First-principles data

1. CdZnAsCl [R3m]: DFT (PBEsol) calculated band gap 0.0 eV
2. Sr2TiMnO6 [P4/mmm], at 12 GPa: DFT (PBEsol) (remark: not the ground state) change in volume -5.533 %
3. Si6C [R3m], -1.5% uniaxial strain along [11-20]: DFT (PBEsol) lattice constant a 3.622 Å, lattice constant c 63.52 Å, density 2.518 g/cm³, mean distance to the nearest neighbour 2.149 Å, shortest distance from Si to its first shell of neighbours 1.910 Å, longest distance from Si to its first shell of neighbours 2.341 Å
4. Mg2ZnPb2 [P2/c], on the lattice of Mg2ZnSn2: RPBE calculated band gap 0.0 eV
5. Hf2GeSiO8 [I-4m2]: DFT (r2SCAN) density 7.295 g/cm³, mean distance to the nearest neighbour 1.754 Å, lattice constant a 6.607 Å, lattice constant c 6.108 Å, mean distance from the Ge site to its 4 nearest neighbours 1.735 Å
6. ScGaAlN3 [I4mm], -1.5% uniaxial strain along [110]: DFT (PBE) mean transverse strain 0.445 %
7. VN [F-43m]: LAK density of states within about 0.2 eV of the Fermi level 1.051 states/eV per atom, mean Fermi velocity 2.465 10⁵ m/s, energy relative to the rocksalt structure 129.7 meV/atom
8. GaBP2 [R3m]: MACE-MPA-0 (machine-learned potential) shear modulus (Hill average) 46.08 GPa, Young's modulus (Hill average) 119.1 GPa, elastic constant C11 143.6 GPa, elastic constant C12 54.45 GPa, elastic constant C13 64.03 GPa, elastic constant C33 228.8 GPa